Calculated properties

With rev-vdW-DF2, we obtain for AlRu₂Si (Fm-3m) (remark: without LO-TO splitting) a highest zone-center phonon of 347 cm-1. With GGA-PBEsol, we obtain for Na2GeBr2Cl2 (Cmmm) (+3% uniaxial strain along [010]) a lowest optical phonon at the zone centre (negative if imaginary) of 40.98 cm⁻¹, a mean electronic relative permittivity of 3.629 and a long-wavelength refractive index (mean over directions) of 1.905.